Computed values

| formula | space group | system | experiment | theory | remark | computed band gap [eV] |
|---|---|---|---|---|---|---|
| FrAg4Br5 | #71 | - | - | hybrid DFT (HSE06) | - | 1.90 |
| BaHN | #62 | - | - | hybrid DFT (HSE06) | - | 2.47 |
| Mo3SnS7Te | #156 | uniaxial strain ε = +0.5% along [1-100] | - | HSE06+D3(BJ) | - | 0.00 |
| Cu3Sn | #194 | +1.5% equibiaxial strain in (11-20) | unstrained Cu3Sn (phase not stated): band gap 0 eV (a metal, no gap) | LDA (VWN) | - | 0.00 |
| TaMo7 | #139 | - | - | MS2 | - | 0.00 |
| W | Pm-3n | -0.5% uniaxial strain along [110] | unstrained W (β, Pm-3n): band gap 0 eV (a metal, no gap) | optB88-vdW | - | 0.00 |
| SnPtS3Se | #12 | - | - | BLYP | - | 0.71 |
| rock-salt BaO | Fm-3m | - | band gap 3.8 eV | hybrid DFT (HSE06) | - | 3.30 |
| BaGa | #12 | - | - | hybrid DFT (HSE06) | - | 0.00 |
| Ge2TiF8 | #12 | - | - | GLLB-SC | - | 3.96 |
| Hg6S3SeTe2 | #12 | at the lattice parameters of Pb6S3SeTe2 | - | hybrid DFT (HSE06) | doubtful: a control may not isolate what it is meant to, or may not be quite as described | 0.00 |
| LaTaNbIr2 | #119 | - | - | hybrid DFT (HSE06) | - | 0.00 |
| ZrAuGa | P63mc | - | - | DFT (PBEsol) | - | 0.00 |
| LiCdPO4 | #82 | - | - | hybrid DFT (HSE06) | - | 5.07 |
| AgHg2BSe4 | #31 | - | - | B3PW91 | - | 1.29 |
| Hf3S2Se3Te | #8 | - | - | HSE06+D3(BJ) | - | 0.65 |